Simulation summary

1. V<sub>2</sub>NbCN<sub>2</sub> (space group Imm2): rev-vdW-DF2 density of states within about 0.4 eV of the Fermi energy 0.321 states/eV per atom